DFT results

Q: What does PBEsol give for cubic ScPtPdIn in F-43m (remark: without LO-TO splitting)?
A: The top zone-centre optical mode is 219 cm⁻¹.

Q: What does r2SCAN give for orthorhombic TaNbAu₃ in Cmcm?
A: The calculated VBM–CBM gap is 0.0 eV.

Task: estimate the HSE06 result for TiAl3-type Pd₃In in I4/mmm (+2.25% uniaxial strain along [110], other dimensions held).
Answer: lowest Γ-point phonon frequency excluding acoustic modes (imaginary reported as negative) 125.6 cm⁻¹

Task: estimate the r2SCAN result for rhombohedral Ta₂CoAl₃ in R-3m.
Answer: formation energy from the elements -0.4 eV per atom

Q: What does LDA give for monoclinic Sn₃GeSe₄ in Cm?
A: The bulk elastic modulus is 20 GPa.

Q: What does PET-OMAD-S (machine-learned potential) give for tetragonal SrAl₂Te₄ in P4/nbm (-1% biaxial strain in the (110) plane)?
A: The atomic volume is 31 Å3/atom.

Task: estimate the PBEsol result for Ga2PbBr6 in R3.
Answer: calculated smallest valence-to-conduction band gap at the same k-point 2.405 eV

Task: estimate the HSE06 result for tetragonal AuCu₄ in I4/mmm.
Answer: atomic volume 13 Å3/atom

Q: What does HSE06+D3(BJ) give for HfSnSe4 in P2/m (remark: doubtful)?
A: The calculated smallest valence-to-conduction band gap at the same k-point is 0.857 eV.

Task: estimate the r2SCAN result for monoclinic K₂S₂O₅ in P2₁/m (-2.25% biaxial strain in the (001) plane).
Answer: strain energy 3.410 meV/atom and mean biaxial stress (tension positive) -1.363 GPa

Q: What does MACE-MPA-0 (machine-learned potential) give for rhombohedral Sn₃GeSi₁₀ in R3m (remark: without LO-TO splitting)?
A: The top zone-centre optical mode is 415 cm⁻¹.

Task: estimate the PBEsol result for orthorhombic TiHfSi₂ in Pmc2₁.
Answer: mean density of states in a window of roughly ±0.2 eV centred on EF 0.273 states/eV per atom

Q: What does r2SCAN give for trigonal YTlSnI₆ in P312 (on the lattice of YTlGeI6)?
A: The lowest Γ-point phonon frequency excluding acoustic modes (imaginary reported as negative) is 10.38 cm⁻¹, the mean clamped-ion dielectric constant is 4.940 and the n_avg (long-wavelength limit, mean over directions) is 2.223.

Task: estimate the PET-OMat-S (machine-learned potential) result for tetragonal InBAl₂Sb₄ in I-4.
Answer: formation energy from the elements 0.1 eV per atom

Q: What does PBEsol give for orthorhombic KLaTi₂O₆ in Imm2 (remark: without LO-TO splitting)?
A: The top zone-centre optical mode is 804 cm⁻¹.

Task: estimate the PBEsol result for cubic Ba₂ZrSnO₆ in Fm-3m (at 3 GPa).
Answer: atomic volume 14 Å3/atom